DFT results

- RaThBi2 (R-3m): r2SCAN+rVV10 volume 40.7 Å³ per atom
- SrIrF6 (P-1): r2SCAN volume 12.9 Å³ per atom